orthorhombic CSiTi3 (Pnma) was studied in DFT (r2SCAN), where its mean atoms-in-molecules (AIM) basin volume for Ti equals 10.4 Å^3, its mean atoms-in-molecules (AIM) basin volume for Si equals 22.9 Å^3 and its mean atoms-in-molecules (AIM) basin volume for C equals 13.0 Å^3.
Within DFT (r2SCAN), monoclinic Al2In3Sr3 (C2/m) is found to have a V_zz at the Al nucleus of 0.45 ×10²¹ V/m², an electric field gradient asymmetry η at the aluminum nucleus of 0.58, a modulus of the aluminum nuclear quadrupole coupling e²Qq/h of 1.60 MHz and a highest Al NQR frequency of 0.452 MHz.
orthorhombic PtY3 (Cmcm) was studied in DFT (r2SCAN), where its heat of formation equals -0.72 eV per atom.
Within DFT (r2SCAN), inverse Heusler AlMn2Ni is found to have a wavelength of the dip in R(λ) of 520 nm and a reflectance at the dip of 43 %.
Within hybrid DFT (HSE06), monoclinic C10H12Cl2N2 (P2_1/c) is found to have a computed band gap of 3.62 eV.
Within r²SCAN+U, monoclinic F8Ni2Yb (C2) is found to have a cell volume per atom of 11.7 Å³/atom.
Within DFT (r2SCAN), trigonal Co3SnTi2 (P-3m1) is found to have a shear modulus of 96.2 GPa, a Young's modulus of elasticity of 243 GPa, a Poisson ratio of 0.26, a calculated density of 7.88 g/cm³, a bulk modulus (K) of 168 GPa and an elastic anisotropy index Aᵁ of 0.20.
Within DFT (r2SCAN), CaLa3Pd8 (R3m) is found to have a Pd–Pd nearest-neighbor distance of 2.74 angstrom, a nearest-neighbour La–Pd distance of 3.16 angstrom and a nearest-neighbour Ca–Pd distance of 3.19 angstrom.
Ba2HfS4 (P21/m) was studied in r²SCAN+rVV10, where its rate of change of the band gap with pressure equals -53.2 meV/GPa, its computed change in band gap per unit volumetric strain equals 1.64 eV, its computed dE_g^dir/d ln V equals 1.64 eV and its bulk modulus (K) equals 30.8 GPa.
tetragonal Ir2SrY2 (I4/mmm) was studied in DFT (r2SCAN), where its heat of formation equals -0.61 eV per atom.
Within DFT (r2SCAN), monoclinic GeKO4Tl (P2_1/m) is found to have a conduction-band effective mass along a of 0.35 mₑ, an electron effective mass m_e* along the b direction of 0.35 mₑ and a conduction-band effective mass normal to the (001) plane of 0.77 mₑ.
orthorhombic Mo5Nb6W (Immm) was studied in DFT (r2SCAN), where its DOS(E_F) (with SOC) equals 0.55 per eV per atom.